DFT results

BaSr$_4$Tl$_5$ (P4/mmm)
functional: DFT (r2SCAN)
nearest neighbours (Sr–Tl): 3.52 Å
nearest neighbours (Ba–Tl): 3.69 Å

Rb$_3$KAu$_2$Sb$_2$ (Pm)
functional: r2SCAN+rVV10
nearest neighbours (Au–Sb): 2.65 Å
nearest neighbours (K–Au): 3.53 Å
nearest neighbours (Rb–Au): 3.60 Å

Y2Si (C2/m)
functional: DFT (r2SCAN)
nearest neighbours (Si–Si): 2.45 Å
nearest neighbours (Y–Si): 2.91 Å

CaRhIn (Pnma)
functional: DFT (r2SCAN)
nearest neighbours (Rh–In): 2.73 Å
nearest neighbours (Ca–Rh): 3.08 Å